First-principles data

We ran HSE on H at an interstitial site neighboring a vacant N site in zinc-blende BN (charge +1, spin 1/2, about C3v symmetry, nucleus: B with 1 H at 1.22 Å and 3 N at 1.54 Å, 1.22 Å from the atom with the most spin) (remark: in a test radical the isotropic part was over 25% off the all-electron value) and found that its isotropic ¹¹B hyperfine coupling a is 140 MHz and its axial ¹¹B hyperfine coupling b (A∥ = a + 2b) is 19.1 MHz.